CuCo2Al3 [I4/mmm, #139], +6.75% [100]/[001] shear strain
functional: r²SCAN
density of states within about 0.4 eV of the Fermi level: 0.473 states/eV per atom
energy relative to the unstrained cell: 24.12 meV/atom
shear stress: 9.668 GPa

Ag4Ga4SeSTe6 [Pm, #6]
functional: GGA-PBEsol
density of states within about 0.4 eV of the Fermi level: 0.439 states/eV per atom

Re3Pt12Ni [P4/mmm]
functional: MS-PBEl
density of states within about 0.4 eV of the Fermi level: 1.167 states/eV per atom
spin polarisation near the Fermi level: -5.81 %
largest spin moment on one atom: 0.965 μB

Ni8As2P [C2/m, #12], under biaxial strain of +0.8% in the (001) plane
functional: HISS
density of states within about 0.4 eV of the Fermi level: 0.286 states/eV per atom